Computed values

Task: estimate the r2SCAN+SOC result for a neutral W-on-Cu antisite defect (site 1 of 2) in Cu$_{4}$Pd$_{5}$W [P4/mmm] (40-atom cell, from the pure elements) (remark: doubtful: it includes the strain energy of another functional's geometry).
Answer: energy of formation 0.91 eV

Q: What does r2SCAN meta-GGA give for a neutral Sr vacancy (site 2 of 2) in SrAs [P-6m2] (32-atom cell, As-rich)?
A: The energy of formation is 2.07 eV.

Task: estimate the r2SCAN meta-GGA result for a neutral native La interstitial in Ag$_{2}$Au$_{10}$La [P$\bar{1}$] (26-atom cell, from the pure elements).
Answer: energy of formation 1.11 eV

Q: What does vdW-DF-cx give for a neutral Ga-site vacancy (next to 4 As) in ordered In$_{0.25}$Ga$_{0.75}$P$_{0.25}$As$_{0.75}$ [Pmm2] (32-atom cell, from the pure elements) (remark: doubtful: it includes the strain energy of another functional's geometry)?
A: The energy of formation is 3.05 eV.

Task: estimate the TM result for a neutral As interstitial in Pa3As4 [I-43d] (28-atom cell, As-rich) (remark: doubtful: it includes the strain energy of another functional's geometry).
Answer: energy of formation 1.61 eV

Q: What does PET-OMat-S (machine-learned potential) give for a neutral Zr-site vacancy (14-fold site) in Zr$_{4}$O [R$\bar{3}$] (30-atom cell, Zr-rich)?
A: The energy of formation is 2.32 eV.

Q: What does DFT (PBEsol) give for the neutral H interstitial in Nb$_{5}$B$_{2}$As [Fmmm] (32-atom cell, from the pure elements)?
A: The energy of formation is -0.72 eV.

Task: estimate the DFT-LDA result for a neutral native S interstitial in ordered Hf$_{0.75}$Ti$_{0.25}$S$_{0.5}$Se$_{1.5}$ [P3m1] (48-atom cell, from the pure elements) (remark: doubtful: it includes the strain energy of another functional's geometry).
Answer: energy of formation 1.70 eV

Task: estimate the DFT (PBEsol) result for a neutral Ir-site vacancy (site 4 of 4) in CuIr$_{9}$V$_{2}$ [P4/mmm] (48-atom cell, from the pure elements).
Answer: energy of formation 2.41 eV

Q: What does r2SCAN+SOC give for a neutral native Hg interstitial in ordered Cd$_{0.2}$Hg$_{0.2}$Zn$_{0.6}$Te [P1] (30-atom cell, from the pure elements) (remark: doubtful: it includes the strain energy of another functional's geometry)?
A: The energy of formation is 1.83 eV.

Task: estimate the LAK result for a neutral Al-site vacancy (site 3 of 3) in Al$_{5}$Cu [P$\bar{6}$m2] (24-atom cell, Cu-rich) (remark: doubtful: it includes the strain energy of another functional's geometry).
Answer: energy of formation 0.68 eV

Q: What does DFT-LDA give for a neutral Ca-site vacancy (14-fold site) in Zn$_{2}$Ca$_{5}$Sb [Fmmm] (32-atom cell, from the pure elements) (remark: doubtful: it includes the strain energy of another functional's geometry)?
A: The energy of formation is 1.05 eV.

Q: What does AM05 give for a neutral native In interstitial in AlIn$_{2}$AsSb$_{2}$ [I$\bar{4}$m2] (30-atom cell, from the pure elements) (remark: doubtful: it includes the strain energy of another functional's geometry)?
A: The energy of formation is 1.71 eV.

Task: estimate the DFT (PBEsol) result for a neutral Ga vacancy in WNi6Ga [P4/mmm] (32-atom cell, from the pure elements).
Answer: energy of formation 2.23 eV

Q: What does DFT-LDA give for a neutral Cs-site vacancy (site 3 of 3) in ordered Cs$_{1.5}$Rb$_{0.5}$CdPb [Pm] (32-atom cell, from the pure elements) (remark: doubtful: it includes the strain energy of another functional's geometry)?
A: The energy of formation is 1.66 eV.

Q: What does r2SCAN meta-GGA give for a neutral W-on-Se antisite defect (site 5 of 8) in ordered TaW$_{0.5}$Mo$_{0.5}$Se$_{4}$ [P1] (24-atom cell, from the pure elements) (remark: doubtful: it includes the strain energy of another functional's geometry)?
A: The energy of formation is 4.57 eV.